DFT results

Crystal, System, Method, Remark, Result
α-cristobalite SiO2(101) surface with 4.9 single silanol groups per nm², "C atom (in C6H18Cl2GeSbSi2; bonded to 3 H and Si; one of 6 alike) of the adsorbed product of the step O-GeCl3* + Sb(SiMe3)3 → O-GeCl2(Sb(SiMe3)2)* + SiMe3Cl (earlier: GeCl4 binds at O-H and loses Cl as HCl), coverage 0.61 per nm²", r2SCAN ΔSCF on r2SCAN+rVV10 geometries, "its lab check passed, but had no case like this; the product may have lower forms; less sure, as electrons probably drifted into a level that the hole pulls down", "EB(C 1s) (adsorbate-free surface E_vac = 0, calibrated to one experimental line) 289.68 eV"
"hydroxylated monoclinic HfO2(001), with 7.6 bridging OH per nm²", "C atom (in C3H8HfN; bonded to 2 H, N and C) of the adsorbed product of the step O-H* + (O)2Hf(NEtMe)2* → (O)3Hf(NEtMe)* + HNEtMe (earlier: Hf(NEtMe)4 binds at O-H and loses NEtMe as HNEtMe, then the grafted group loses NEtMe as HNEtMe to another O-H), coverage 0.95 per nm²", PBEsol ΔSCF on r2SCAN+rVV10 geometries, "its lab check passed, but had no case like this; the product may have lower forms", "EB(C 1s) (adsorbate-free surface E_vac = 0, calibrated to one experimental line) 290.77 eV"
SiO2 on Si(001), added C atom (bonded to 1 H at 1.12 Å and 3 Si at 1.92 to 1.95 Å; 4.1 Å into the Si from the interface) at C on Si's site with added H (charge -1; 3.8 Å into the Si from the interface) in a stack, HSE06 ΔSCF, atoms' shifts narrowly missed their lab check; one small model of the interface, "C 1s BE (vs. Si VBM, calibrated to one measured peak) 282.45 eV"
hydroxyl-covered monoclinic ZrO2(-111) with a bridging OH density of 4.5 × 10¹⁴ cm⁻², "C atom (in C3H9NOZr; bonded to 3 H and N) of the adsorbed product of the step (O)2Zr(NEtMe)2* + H2O → (O)2Zr(NEtMe)(OH)* + HNEtMe (earlier: Zr(NEtMe)4 binds at O-H and loses NEtMe as HNEtMe, then the grafted group loses NEtMe as HNEtMe to another O-H), coverage 0.75 per nm²", HSE06 ΔSCF on r2SCAN+rVV10 geometries, "its lab check passed, but had no case like this; the product may have lower forms", "EB(C 1s) (adsorbate-free surface E_vac = 0, calibrated to one experimental line) 290.30 eV"
AlN(10-10) (clean surface), "C atom (bonded to F and 2 C, and to Al of the surface) of intact adsorbed hexafluorobutadiene, coverage 1.08 per nm²", PBEsol ΔSCF on r2SCAN+rVV10 geometries, "its lab check passed, but had no case like this; at best metastable, as a reacted form is lower", "EB(C 1s) (adsorbate-free surface E_vac = 0, calibrated to one experimental line) 291.45 eV"
"β-Si3N4(0001) (6.0 NH2/nm², 6.0 NH/nm²)", "C atom (in a molecule with no bond to the surface; bonded to 3 H and C; one of 6 alike) of intact adsorbed Mo(NtBu)2(NMe2)2, coverage 0.67 per nm²", HSE06 ΔSCF on r2SCAN+rVV10 geometries, "its lab check passed, but had no case like this", "EB(C 1s) (adsorbate-free surface E_vac = 0, calibrated to one experimental line) 289.49 eV"
amorphous Ta2O5 with a surface OH density of 4.7 nm⁻², "C atom (in C3H7AlO; bonded to 3 H and C; 1.6 Å above the adsorbate-free surface's top heavy atom) of the adsorbed product of the step O-H* + O-AlMe(OiPr)* → (O)2Al(OiPr)* + CH4 (earlier: AlMe2(OiPr) monomer binds at O-H and loses Me as CH4), coverage 0.79 per nm²", PBEsol ΔSCF on r2SCAN+rVV10 geometries, "its lab check passed, but had no case like this; one small patch, and a learned potential made the glass; the surface is metastable, as it has a lower form; the product may have lower forms", "EB(C 1s) (adsorbate-free surface E_vac = 0, calibrated to one experimental line) 289.71 eV"
bare Ru(0001), "C atom (bonded to H, 2 C and Mo, and to Ru of the surface; C-C 1.47 Å, C-Mo 2.41 Å, C-surface Ru 2.25 Å) of intact adsorbed Mo(C6H6)2, coverage 0.99 per nm²", r2SCAN ΔSCF on r2SCAN+rVV10 geometries, "its lab check passed, but had no case like this; partly dissociated, with a bond stretched by over 18%; at best metastable, as a reacted form is lower", "C 1s binding energy (referenced to the Fermi level, calibrated to one measured line) 284.31 eV"
GaAs(110) (clean surface), "C atom (bonded to 3 H and Al; one of 2 alike) of intact adsorbed AlMe3, coverage 0.74 per nm²", PBEsol ΔSCF on r2SCAN+rVV10 geometries, "its lab check passed, but had no case like this", "EB(C 1s) (adsorbate-free surface E_vac = 0, calibrated to one experimental line) 288.51 eV"
bare Cu(111), "C atom (bonded to O and Ni) of intact adsorbed Ni(CO)4, coverage 1.14 per nm²", PBEsol ΔSCF on r2SCAN+rVV10 geometries, "its lab check passed, but had no case like this", "C 1s binding energy (referenced to the Fermi level, calibrated to one measured line) 286.64 eV"
fluorinated hexagonal (wurtzite) ZnO(10-10) with a surface F density of 11.9 nm⁻², "C atom (bonded to H, O and 2 C) of intact adsorbed iPrOH, coverage 0.75 per nm²", PBEsol ΔSCF on r2SCAN+rVV10 geometries, "its lab check passed, but had no case like this; the surface is metastable, as it has a lower form; a bond of the surface opens", "EB(C 1s) (adsorbate-free surface E_vac = 0, calibrated to one experimental line) 293.12 eV"
"bare Si0.5Ge0.5(100), with buckled dimers (p(2×2))", "C atom (in CH3; bonded to 3 H, and to Si of the surface) of reacted InMe3 (split into CH3In (on Ge and Si), CH3 (on Ge) and CH3 (on Si)), coverage 0.82 per nm²", PBEsol ΔSCF on r2SCAN+rVV10 geometries, "its lab check passed, but had no case like this; one random arrangement of the alloy; other products may be lower", "EB(C 1s) (adsorbate-free surface E_vac = 0, calibrated to one experimental line) 288.87 eV"